K2TiRuO6 in Fm-3m, neutral O vacancy, 40-atom cell, from the pure elements | GGA-PBEsol | formation energy E_f: 2.32 eV
PtCuAl6 in Pmmm, cadmium substitutional on aluminum (site 1 of 3), substitution level 1/24 | HSE | density of states within about 0.4 eV of the Fermi energy: 0.317 states/eV per atom
ZrTiMn4 in P-3m1 | GGA-PBEsol | average volume per atom: 13.0 Å3/atom
HfO2 in Pbcn | HSE06+BSE | exciton binding energy (lowest direct state): 0.635 eV | optical gap (lowest bright exciton): 5.794 eV | reflectivity R(λ = 589 nm): 12.63 % | index of refraction at 589 nm: 2.102; vs observed: HfO2 (phase not stated): refractive index 1.95 (infrared)